r2SCAN meta-GGA predicts that La2MgAu4Ge3 (P-4m2) has a NN Au–Ge separation of 2.51 Å, a NN Mg–Au separation of 2.67 Å and a NN La–Ge separation of 3.29 Å.
r2SCAN meta-GGA predicts that intermetallic NbV5Mo2 (I4/mmm, tetragonal) has a reflectivity at 450 nm of 54 %, a reflectivity at 550 nm of 58 %, a reflectivity at 633 nm of 59 % and a reflectivity at 650 nm of 59 %.
r2SCAN+rVV10 gives magnesium tin telluride (MgSn2Te4) (C2/m, monoclinic) an average Bader volume of Mg of 6.9 Å3, an average Bader volume of Sn of 25.4 Å3 and an average Bader volume of Te of 39.7 Å3.
r2SCAN meta-GGA predicts that Nb3W4Cr (P4/mmm) has a calculated electronic band gap of 0.00 eV.